CoCu₂ (111) surface (Fm3̄m, #225), thickness t = 12.5 Å; GGA-PBEsol; avg. NN distance rNN 2.324 angstrom; film thickness measured between the outermost atomic centers 10.46 angstrom; min. internuclear distance 2.269 angstrom
Cr2NiB2 (Immm), (010) surface, 10.8 Å film; GGA-PBEsol; E_vac − EF 5.42 eV
YScRhPt (P4mm), (110) surface, 4.7 Å film; GGA-PBEsol; surface energy σ 1.29 J/m^2
Hf₂TiGe₂ (P4/mbm, #127); HSE; D(E) averaged from about 0.4 eV below to about 0.4 eV above EF 0.556 states/eV per atom